Simulation summary

Compound	System	Method	Remark	Lower limit of log10 of the uptake rate on O-covered Mo over that on HfO2 (550 °C)	Upper limit of log10 of the uptake rate on O-covered Mo over that on HfO2 (550 °C)
Mo(110) with one O per two surface atoms in threefold hollows (2×1) versus amorphous HfO2 carrying 6.7 OH per square nanometre	initial uptake of MoO2Cl2 with no inhibitor, gas-phase precursor at a pressure of 10 Pa	transition-state theory on optB88-vdW//r2SCAN+rVV10 (no better than guessing on published processes)	r2SCAN+rVV10 missed its lab check on sticking probabilities; first steps on ideal surfaces, not a film's selectivity; one patch of a glass that a learned potential made; the limits are for a further step that takes 1 s or no time; this approach missed its lab check on selectivity; uptake on O-covered Mo may be too high	-4.0	0.1